HfFe5Sn2Ge2 (Cm)
functional: MACE-MPA-0 (machine-learned potential)
compression modulus: 83 GPa